Q: What does DFT-r2SCAN give for a (010)-oriented surface of Pd5Au2Zn2 (space group C2/m) (7.9 Å thin film)?
A: The surface formation energy is 1.46 J/m^2.

Q: What does DFT-PBEsol give for Bi substituting for Ge (next to 4 Ge, 1 Nb, 5 Si and 4 Ti) in Ti3NbGe5Si3 (space group P2) (1 in 15)?
A: The substitutional energy is 1.88 eV.

Q: What does DFT-HSE06 give for ZrRuIrAl (space group F-43m)?
A: The computed largest energy gap near the Fermi level is 0.707 eV and the computed occupied-unoccupied gap is 0.707 eV.

Q: What does MEAM (force field) give for a (100)-oriented surface of PtNi2 (space group C2/m) (11.6 Å thin film)?
A: The surface formation energy is 2.18 J/m^2.

Task: estimate the DFT-HSE06 result for a (010)-oriented surface of Cs2AgCl7 (space group I4/mmm) (7.6 Å thin film).
Answer: surface formation energy 0.07 J/m^2

Task: estimate the vdW-DF-C09 result for a (010)-oriented surface of CaIrIn2 (space group Cmcm) (10.4 Å thin film) (remark: doubtful: it includes the strain energy of another functional's geometry).
Answer: surface formation energy 1.04 J/m^2

Task: estimate the DFT-PBEsol result for a neutral B vacancy (site 3 of 5) in B5SbAs4 (space group R3m) (30-atom cell).
Answer: average displacement of first-nearest-neighbor atoms away from the defect site -0.048 Å and max. displacement of host atoms 0.057 Å

Task: estimate the DFT-HSE06 result for a (110)-oriented surface of NbIr8 (space group I4/mmm) (17.4 Å thin film).
Answer: vacuum work function 5.22 eV

Task: estimate the DFT-HSE06 result for a Hg atom occupying an In lattice site (HgIn) in InGaAl4Sb6 (space group Pm) (substitution level 1/4) (remark: doubtful: it includes the strain energy of another functional's geometry).
Answer: substitutional energy 1.01 eV

Q: What does DFT-PBEsol give for a Bi atom occupying a Se lattice site (BiSe) (3-fold site) in KCuZrSe3 (space group Cmcm) (substitution level 1/18)?
A: The computed occupied-unoccupied gap is 0.000 eV.

Q: What does DFT-PBEsol give for a Bi atom occupying a Fe lattice site (BiFe) in Na6FeS4 (space group P6_3mc) (substitution level 1/4)?
A: The lattice parameter along the a axis is 9.000 Å, the lattice parameter c is 6.876 Å, the mean dopant–neighbour distance over the 4 closest atoms is 2.635 Å and the relative change in mean atomic volume is 4.111 %.

Q: What does DFT-r2SCAN give for Pd substituting for Ni in Mo3Ni (space group Pm-3n) (1 in 8)?
A: The density of electronic states g(E) within roughly 0.4 eV on either side of the Fermi level is 1.039 states/eV per atom.

Q: What does PBEsol+D3 give for In4AlP2Sb3 (space group C2) (remark: doubtful: the gap is so narrow that the bands may be inverted)?
A: The harmonic mean of the directional hole effective masses is 0.051 mₑ.

Q: What does DFT-r2SCAN give for Zn substituting for Ni in RuCoNi (space group I4mm) (1 in 9)?
A: The density of electronic states g(E) within roughly 0.4 eV on either side of the Fermi level is 1.121 states/eV per atom, the spin polarization P close to the Fermi level is -19.51 %, the total spin magnetic moment of the cell is 28.17 μ_B and the largest atomic spin magnetic moment is 1.998 μ_B.

Task: estimate the HSE12s result for an atomically thin sheet of h-ditungsten trinitride (N = 3 layers).
Answer: vacuum work function 7.60 eV

Q: What does DFT-r2SCAN give for a (100)-oriented surface of Rb5Cl4I (space group C2/m) (13.7 Å thin film)?
A: The electron affinity is 0.69 eV.